Simulation summary

| formula | system | theory | remark | result |
|---|---|---|---|---|
| a-SiO2 with 4.1 F atoms/nm² | etch step (*O)SiF3 + HF(g) → *OH + SiF4(g) (HF breaking the last Si-O back bond; once the site has reacted with 1 HF), at the Si that starts bonded to F at 1.56, F at 1.57, F at 1.57 and O at 1.61 Å, whose 1.61 Å bond breaks, 1.45 nm² cell | rev-vdW-DF2//r2SCAN+rVV10 | r2SCAN+rVV10 missed its lab check on barriers; one patch of a glass that a learned potential made; one site of one small amorphous model; the surface is metastable, as it has a lower form | activation barrier (from the adsorbed state) 0.94 eV; transition-state energy (relative to the separated reactants) 0.74 eV; reverse barrier (from the adsorbed products) 1.18 eV |
| amorphous TiO2 with 4.1 OH per nm² | reaction Hf(MeCp)2Me(OMe) → Hf(MeCp)2(OMe)* + Me* (Hf(MeCp)2Me(OMe) = methoxo(methyl)bis(methylcyclopentadienyl)hafnium), 1.46 nm² cell | r2SCAN+rVV10 | this method missed its lab check on barriers; a lower path may exist; one patch of a glass that a learned potential made; the saddle covers only part of the step | activation barrier (from the adsorbed state) 0.98 eV; transition-state energy (relative to the separated reactants) -0.65 eV |
| Ru(0001), with a quarter layer of O in hcp hollows (2×2) | reaction Pt(MeCp)Me3 → Pt(MeCp)Me2* + Me* (dissociative adsorption), 1.01 nm² cell | r2SCAN+rVV10 | this method missed its lab check on barriers; a higher saddle may lie on the way | activation barrier (from the adsorbed state) 0.54 eV; transition-state energy (relative to the separated reactants) -0.75 eV; reverse barrier 0.51 eV; overall barrier (largest rise from any state to a later one) 0.54 eV |
| β-Si3N4(0001) with 6.0 OH and 6.0 NH per nm² | reaction O-H* + Hf(NMe2)4 → O-Hf(NMe2)3* + HNMe2 (Hf(NMe2)4 = tetrakis(dimethylamido)hafnium), 1.50 nm² cell | optB88-vdW//r2SCAN+rVV10 | r2SCAN+rVV10 missed its lab check on barriers; a lower path may exist; the slab has a lower form | activation barrier (from the adsorbed state) 0.05 eV; transition-state energy (relative to the separated reactants) -1.14 eV |
| bare Cu(111) surface | reaction RuO4 → RuO3* + O* at a full inhibitor layer of butylphosphonic acid (bound by BuPO3H2 → PC4H10O3* + ½ H2; 5.4 per nm²), 1.48 nm² cell | rev-vdW-DF2//r2SCAN+rVV10 | not checked against measurements; a higher saddle may lie on the way; from a constrained structure, not a true saddle; the adsorbed precursor is ionized, so this holds only at about one per cell; the inhibitors move aside, over an unknown barrier | activation barrier (from the adsorbed state) 2.49 eV |
| otherwise clean Ge(001)-2×1 | reaction SiH2Cl* → SiHCl* + H* (decomposition of an adsorbed fragment; the group's H moves to a surface Ge atom that is bonded to its site, and its Si atom bonds to a surface Ge atom that is bonded to its site) at neighbouring atoms of two dimers in one row (Ge-SiH2Cl and Ge-Cl), 2.56 nm² cell | r2SCAN+rVV10 | this method missed its lab check on barriers; a state with two lone dangling bonds may have a lower, spin-polarized form | activation barrier (from the start of the path) 0.72 eV; reverse barrier 0.49 eV |
| otherwise adsorbate-free GaN(10-10) surface | reaction CH3* → CH2* + H* (decomposition of an adsorbed fragment; the group's H moves to a surface N atom that is three or more bonds from its site, and its C atom bonds to a surface Ga atom that is two bonds from its site) at two bonded surface atoms (Ga-CH3 and N-H), 1.32 nm² cell | ωB97M-V//r2SCAN+rVV10 | r2SCAN+rVV10 missed its lab check on barriers | activation barrier 2.52 eV; reverse barrier 2.36 eV |
| AlN(0001) with 0.75 ML NH2 + 0.25 ML NH3 on the surface Al atoms | reaction Ru(cymene)(chd) → Ru(cymene)* + chd (Ru(cymene)(chd) = (1,3-cyclohexadiene)(p-cymene)ruthenium), 1.00 nm² cell | optB88-vdW//r2SCAN+rVV10 | r2SCAN+rVV10 missed its lab check on barriers; a lower path may exist; crowded by its periodic images; from a constrained structure, not a true saddle; the polar slab has an unscreened field | activation barrier (from the adsorbed state) 2.78 eV |
| OH-terminated amorphous Ta2O5 (4.7 OH nm⁻²) | reaction OH* + EtOH → OEt* + H2O (EtOH = ethanol), 1.27 nm² cell | rev-vdW-DF2//r2SCAN+rVV10 | r2SCAN+rVV10 missed its lab check on barriers; one patch of a glass that a learned potential made; the slab has a lower form | activation barrier (from the adsorbed state) 0.67 eV; transition-state energy (relative to the separated reactants) -0.39 eV |
| hydroxylated MgO(111), with 13.1 bridging OH per nm² | reaction OH* + aniline → NHPh* + H2O (surface group's replacement), 0.91 nm² cell | HSE06-D3(BJ)//r2SCAN+rVV10 | not checked against measurements; a lower path may exist; the product isn't quite the equation's | activation barrier (from the adsorbed state) 2.73 eV; transition-state energy (relative to the separated reactants) 2.01 eV; reverse barrier (from the adsorbed products) 0.11 eV |
| ZnF2(110) | ligand transfer F* + Al(CH3)3 → CH3* + AlF(CH3)2, which hands CH3 to a top Zn atom (originally bonded to 5 F), 1.65 nm² cell | RPBE//r2SCAN+rVV10 | r2SCAN+rVV10 missed its lab check on barriers; a lower path may exist; no saddle was found; the barrier may be largely the molecule's release from another site | activation barrier (from the adsorbed state) 0.19 eV |
| (2×1) phase of H-capped Si(001) | reaction SnCl2(g) + H* → SnHCl2* (insertion in a surface bond) at a surface Si atom, 2.36 nm² cell | rev-vdW-DF2//r2SCAN+rVV10 | not checked against measurements | activation barrier (from the adsorbed state) 1.49 eV; transition-state energy (relative to the separated reactants) 0.89 eV; reverse barrier 1.18 eV; overall barrier (largest rise from any state to a later one) 1.49 eV |